Calculated properties

Compound & System & Functional & Lowest V–Cl Wiberg bond index & Maximum V–Cl bond order (Wiberg) & V–oxo Wiberg bond index & WBI(V–OH) & Wiberg index of the vanadium–water bond \\
\hline
[VOCl₂(OH)(H₂O)]⁻(aq) & distorted trigonal bipyramidal, doublet & ωB97M-V/SMD//B3LYP-D4 with no outer waters & 0.53 & 0.54 & 1.95 & 0.68 & 0.27 \\